| Crystal | Symmetry | Theory | Wavelength of the reflectance dip [nm] | R_min at the reflectivity dip [%] |
|---|---|---|---|---|
| BaPdAuGa2 | P4/nmm | r²SCAN | 720 | 67 |
| monoclinic PrMn7O12 | - | r2SCAN+U | 610 | 10 |
| AgGaSe2 | Pmn2_1 | r2SCAN+rVV10 | 440 | 25 |
| Ba2MgCu3Sn4 | P-4m2 | r²SCAN | 540 | 38 |
| Ca2Au3Ga | Cm | r²SCAN | 560 | 49 |
| Sc2ZrGa9 | P4/mmm | r²SCAN | 740 | 60 |
| ZrAuZn2 | Cmcm | r²SCAN | 670 | 53 |
| V2ZnC | R3m | r²SCAN | 600 | 49 |